DFT results

formula & space group & system & theory & remark & result \\
\hline
one helium atom introduced into the amorphous TaN structure & - & in one cell, at the most stable site, with nearby atoms N 2.38, N 2.52, N 2.53, N 2.58, Ta 2.64, N 2.67, N 2.70, Ta 2.77, Ta 2.87, Ta 3.02, Ta 3.12, Ta 3.12, Ta 3.18, Ta 3.35, Ta 3.36 Å away & r2SCAN & a learned potential made the glass & Bader effective charge of He -0.07 e; approximate partial molar volume of helium (per atom) 2.0 Å3; displacement of the most displaced host atom (N) 0.05 Å \\
TaN & P-62m & interstitial He, another low site, He next to 1 Ta and 3 N, 1.57 Å from the nearest ideal Ta site & r2SCAN & - & net Bader charge of helium -0.14 e; He Bader volume 3.1 Å3 \\
cubic CoSi$_2$ & Fm-3m & interstitial He diffusion, He kicks out Co and occupies its site en route, highest-energy saddle for three-dimensional diffusion, (8 Si + 6 Co)-coordinated He, host Co displaced off-site & r2SCAN & - & net Bader charge of helium -0.12 e; He Bader volume 4.2 Å3 \\
one helium atom introduced into the amorphous Ti$_{35}$Si$_{22}$N$_{43}$ structure & - & in one cell, at the highest saddle of the easiest endless path, with nearby atoms Ti 1.93, Ti 2.21, N 2.25 Å away & r2SCAN & a learned potential made the glass & Bader effective charge of He -0.12 e; approximate partial molar volume of helium (per atom) 6.0 Å3; displacement of the most displaced host atom (Si) 0.74 Å \\
cubic HfN & Fm-3m & bound He–vacancy pair, with the vacancy on the Hf site,, He in 6-fold N coordination & r2SCAN & - & net Bader charge of helium -0.06 e; He Bader volume 5.5 Å3 \\